Simulation summary

[HSE06] ordered Ba0.5Sr0.5TaNO2 in Cm (remark: doubtful): atomic volume = 13.4 Å3/atom
[SevenNet-l3i5 (machine-learned potential)] ScCr6Ge6 in P6/mmm: atomic volume = 14.2 Å3/atom
[r²SCAN] Pt8Cu in I4/mmm: atomic volume = 15.0 Å3/atom
[r2SCAN+D3(BJ)] Pd4SeS7 in P3m1: atomic volume = 17.7 Å3/atom
[PET-MAD-S 1.6 (machine-learned potential)] AuSnSb2 in I-42d: atomic volume = 32.4 Å3/atom
[r²SCAN] Ta3NbRu6 in Amm2: atomic volume = 15.7 Å3/atom
[HSE06] LaPdSi2 in Cmcm: atomic volume = 19.5 Å3/atom
[GGA-PBEsol] CaLa2Ag6 in P6/mmm: atomic volume = 23.1 Å3/atom